formula  symmetry  case  functional  result
InGaAsSb  P4mm  +1.5% biaxial strain in the (001) plane, other dimensions held  r2SCAN+SOC  density of states within about 0.2 eV of the Fermi level 0.347 states/eV per atom; mean Fermi velocity 8.201 10⁵ m/s; energy relative to the unstrained cell 4.097 meV/atom; mean in-plane stress, positive in tension 1.662 GPa
RhCu8  I4/mmm  -  LDA  density of states within about 0.2 eV of the Fermi level 0.440 states/eV per atom
SrLaAg2Ga2  P-3m1, #164  [11-20] axis strained uniaxially by +2.4%  vdW-DF-C09  density of states within about 0.2 eV of the Fermi level 0.772 states/eV per atom; uniaxial stress, positive in tension 1.942 GPa
TcPd2PtO6  Cmmm, #65  -  LDA  density of states within about 0.2 eV of the Fermi level 0.627 states/eV per atom